DFT results

## N_O in low-density a-InGaZnO₄ (4.75 g/cm³)
r²SCAN results
remark: a learned potential made the glass; not checked against measurements, and a related check on crystals missed
O vacancy filling energy standard deviation across sites (½N₂ as the source, initial charge 0, final charge -1, Fermi energy at the CBM): 0.62 eV